DFT results

At the GGA-PBE level, iron monoarsenide (space group #225) (remark: not the ground state) shows a net moment of 1.08 μB per atom.

According to HSE03, lacunar spinel Mo4GaSe8 (biaxially strained by +1.6% in the (001) plane) has a net moment of 0.08 μB per atom.

At the GGA-PBEsol level, Sb2RuFeO6 (space group #12) shows a net moment of 0.46 μB per atom.

According to r2SCAN+D3(BJ), SrCaRu2O6 (space group I-42m) has a net moment of 0.40 μB per atom.